formula	system	theory	remark	shortest bond from adsorbate F to surface Hf [Å]	d_min(H···F) of F-H···F hydrogen bonds, adsorbate H to acceptor [Å]	maximum change in F–H bond length upon adsorption [Å]
HF adsorbed on an amorphous HfO2 surface carrying 6.7 F per nm²	undissociated, 0.84 molecules/nm²	r2SCAN+rVV10	one small patch, and a learned potential made the glass; the surface is metastable, as it has a lower form; at best metastable, as a reacted form is lower in r2SCAN+rVV10; a bond of the surface opens	2.19	1.29	0.107